Calculated properties

According to DFT (PBEsol), layered hexagonal (held flat) GaN with Gd on 8.33% of the cation sites (clamped to the wurtzite phase's (0001) plane at -1% biaxial strain, one quasi-random Ga44Gd4N48 cell) (remark: not checked against measurements) has a lattice constant a of 3.207 Å and a lattice constant c of 5.347 Å.
According to DFT-LDA, rutile-type TiO$_2$ with 2 substitutional Ga on the Ti sublattice and 1 vacancy on the O sublattice per 8-formula-unit cell (lowest arrangement found, (110) film clamped to the lattice of SnO2, space group P1, the ideal rutile cell's axes a ≤ b) (remark: not checked against measurements; for one orientation of the dopants) has a lattice constant a of 4.498 Å, a lattice constant b of 4.544 Å, a lattice constant c of 3.192 Å, a volume per formula unit of 32.57 Å³ and a largest deviation of a cell angle from 90° of 3.3 degrees.
At the r2SCAN meta-GGA level, layered hexagonal (held flat) AlN with Gd on 16.7% of the cation sites (clamped to the wurtzite phase's (0001) plane at +3% biaxial strain, one quasi-random Al40Gd8N48 cell) (remark: not checked against measurements) shows a lattice constant a of 3.329 Å and a lattice constant c of 4.573 Å.
At the DFT (PBEsol) level, zinc blende Al$_{0.83}$Sc$_{0.17}$N doped with 8.33% Gd on the cation sites (stress-free, one quasi-random Al36Sc8Gd4N48 cell) (remark: not checked against measurements) shows a lattice constant a of 4.528 Å.